{"compound": "dissociation of adsorbed Rh(acac)(CO)2 into adsorbed Rh(acac)(CO) and CO on Rh(111) holding 15.9 Zn adatoms per nm²", "system": "1.57 nm² cell, acac: acetylacetonate", "method": "r2SCAN+rVV10//rev-vdW-DF2", "remark": "the same calculation in rev-vdW-DF2 missed its lab check on clean surfaces' barriers; the slab's lower magnetic state isn't used; it binds differently on the clean surface", "transition-state destabilization relative to the clean surface, both energies referenced to the gas (positive = less stable) [eV]": 3.20}